DFT results

Task: estimate the PBEsol on HSE06 geometries result for W_{Hf}-H_{i} in ordered Hf0.5Zr0.5O2 [Pc, #7] (polar orthorhombic phase, Hf and Zr in alternate (001) planes, charge 0, spin 1/2, about C1 symmetry).
Answer: net spin on all the H atoms -0.01 electrons, net spin on all the Hf atoms 0.02 electrons, net spin on all the O atoms 0.22 electrons, net spin on all the W atoms 0.71 electrons and net spin on all the Zr atoms 0.06 electrons